DFT results

rSCAN predicts that GdPtSn2 (P4/mmm) has a density of states within about 0.2 eV of the Fermi energy of 0.510 states/eV per atom, a degree of spin polarisation around E<sub>F</sub> of -9.26 % and a maximum spin magnetic moment on a single atom of 6.814 Bohr magnetons.
GGA-PBE predicts that NaCuHfN<sub>2</sub> (P-4m2, No. 115) has a mean atomic volume of 16 A^3/atom.
GGA-PBE gives a sheet of PtZrTiS6 (+1.5% biaxial strain in its plane) an electron band mass of 1.17 m₀.
r2SCAN meta-GGA predicts that Cs<sub>3</sub>CdCl<sub>5</sub> (I4/mcm, No. 140) has a computed band-gap energy of 4.1 eV.